| crystal | space group | method | remark | result | experiment |
|---|---|---|---|---|---|
| vertical W0.5Mo0.5Se2/PtSTe heterostructure of monolayers | - | r²SCAN+rVV10 with HSE06 band edges | this method failed a lab check: barrier for holes | valence band step from the top layer to the bottom layer 0.406 eV | - |
| CuAl2-type FeSn2(110) with an α-Ti3AlC2(0001) overlayer | - | r²SCAN+rVV10 | - | interface separation energy 3.38 J/m²; smallest cross-interface atomic separation 2.70 Å; CPD 0.321 eV | - |
| La3Ni2B2N3 | I4/mmm | r2SCAN | - | ρ 7.06 g/cm3; formation energy with respect to competing phases 14 meV per atom; cohesive energy per atom 5.93 eV per atom; DOS at the Fermi level 0.35 per eV per atom | density 6.942 g/cm³ (tetragonal, calculated from X-ray cell) |
| Na(110) bonded to Ti-terminated Ti2SnC(0001) | - | r²SCAN+rVV10 | - | work of interfacial separation per unit area 1.38 J/m²; work of adhesion W_ad (at most 2γ_metal) 0.526 J/m²; contact angle θ 0 degrees; interface spacing 2.90 Å | - |